## KGdGeSe4 (space group P21)
r²SCAN+rVV10 results
nearest-neighbour bond length d(Ge–Se): 2.32 angstrom
nearest-neighbour bond length d(Gd–Se): 2.93 angstrom
nearest-neighbour bond length d(K–Se): 3.29 angstrom

## YIn2GeTe4 (space group P2/m)
r²SCAN+rVV10 results
reflectance dip wavelength: 530 nm
reflectance at the dip minimum: 47 %

## AlCr₄V (space group P4/mmm)
HSE06 results
calculated energy band gap: 0.00 eV

## Na₂MnN₄H₈ (space group P2₁/c)
r2SCAN results
effective hole mass along a direction tilted 3° from the normal to the a–b plane: 2.0 mₑ
effective mass of holes at 3° to the a-axis: 12 mₑ

## Mn7CrO16 (space group P2/m)
r²SCAN+U results
mean Bader effective charge QB of Mn: 1.99 e
mean Bader effective charge QB of Cr: 2.06 e
mean Bader effective charge QB of O: -1.00 e

## Pd₂NiF₉ (space group P321)
r²SCAN+U results
magnetization: 0.075 T

## C₁₃H₁₄Cl₂N₂Zn (space group P2₁/m)
r²SCAN+rVV10 shifted to the HSE06 gap results
n∞: 1.74
electronic contribution to the dielectric constant: 3.03
refractive index n (λ = 589 nm): 1.78
zero-frequency electronic birefringence Δn(0): 0.169
589 nm birefringence: 0.185
constringence: 29

## ZnY₄Se₃ (space group Pm3̄m)
r2SCAN results
real part of the dielectric constant at a wavelength of 633 nm: -0.96
Im(ε) at 633 nm: 6.0

## NpCaRbBr₆ (space group P3̄1c)
r²SCAN+rVV10 results
formation energy from the elements: -2.05 eV atom⁻¹

## AuSnP2 (space group C2/m)
r2SCAN results
real part of the dielectric constant at a wavelength of 633 nm: 2.7
Im(ε) at 633 nm: 16

## PtHfLa (space group P4/nmm)
r2SCAN results
K0: 96 GPa

## InAgSiSe₄ (space group I4̄)
r²SCAN+rVV10 results
K0: 38 GPa

## HfLa₃ (space group I4/mmm)
r2SCAN results
shear modulus: 21.3 GPa
modulus of elasticity: 53.6 GPa
Poisson's coefficient ν: 0.26
mass per unit volume: 7.78 g cm⁻³
bulk modulus of elasticity: 36.3 GPa
universal anisotropy index A^U: 0.59

## C₁₈H₁₇N₃O₂ (space group P1̄)
r²SCAN+rVV10 results
density-of-states mass of conduction electrons: 19 mₑ
effective density of states for electrons at T = 300 K: 2.1e+21 cm^-3
energy separation to the next conduction band: 0.00 eV
effective mass (holes): 27 mₑ
density-of-states mass md* for holes: 12 mₑ
effective density of states in the valence band at 300 K: 1e+21 cm^-3

## BaSr5Au3 (space group P2/m)
r2SCAN results
free-carrier plasma frequency: 2.45 eV
RMS Fermi velocity: 4.07 ×10⁵ m/s
figure of merit ρ0λ: 35.4 ×10⁻¹⁶ Ω m²
smallest intraband plasma frequency: 2.16 eV
maximum plasma energy ħω_p: 2.73 eV
resistivity × MFP along the best axis: 30.2 ×10⁻¹⁶ Ω m²

## C₁₄H₁₂Br₂O₂ (space group C2/c)
r²SCAN+rVV10 shifted to the HSE06 gap results
refractive index (589 nm, nearly ⊥ ab plane): 1.66
refractive index n along [010] at λ = 589 nm: 1.85
refractive index at 589 nm in a direction 3° from the a axis: 1.97

## Sc₄AsO₂ (space group Cccm)
r2SCAN results
average volume per atom: 17.9 Å³ per atom

## filled beta-cristobalite-type TaCsN₂
r²SCAN + spin-orbit coupling results
spin-splitting energy ΔE (VB): 0.00 meV
VB spin-splitting coefficient α: 0.00 eV Å
magnitude of the conduction-band spin splitting: 0.00 meV
conduction band spin splitting parameter αc: 0.00 eV Å

## C₆H₁₀Ag₂I₂N₂S₂ (space group P1̄)
r²SCAN+rVV10 results
effective mass of holes at 12° to the b-axis: 3.3 mₑ
hole effective mass at 22° from [101̄]: 3.9 mₑ
effective hole mass along a direction tilted 18° from the normal to the a–b plane: 6.7 mₑ

## Pt₄RhTa (space group C2/m)
r2SCAN results
electric field gradient Vzz at Ta: 8.02 ×10²¹ V/m²
Ta quadrupolar asymmetry parameter ηQ: 0.56
absolute value of eQV_zz/h at the tantalum nucleus: 615 MHz
highest ν_NQR(Ta): 128 MHz
electric field gradient Vzz at Rh: 2.80 ×10²¹ V/m²
Rh quadrupolar asymmetry parameter ηQ: 0.39

## Zn₄PtIrGe₂ (space group P6̄m2)
r2SCAN results
elastic stiffness C11: 239 GPa
elastic stiffness C12: 173 GPa
elastic stiffness C13: 54.9 GPa
elastic stiffness C33: 250 GPa
elastic stiffness C44: 33.3 GPa

## ordered Sc₂AgIn₀.₅Ga₀.₅ (space group R3̄m)
r2SCAN results
lightness in the CIE L*a*b* color space: 73
CIELAB red-green coordinate a*: 2
b* (CIELAB color): 3
chroma (C*ab): 4

## ScCoZn3 (space group P-1)
r2SCAN results
average Bader volume of Sc: 11.4 Å³
average Bader volume of Co: 15.8 Å³
average Bader volume of Zn: 15.9 Å³

## CrFeLaCaO₆ (space group Pc)
r²SCAN+U results
θCW: -87 K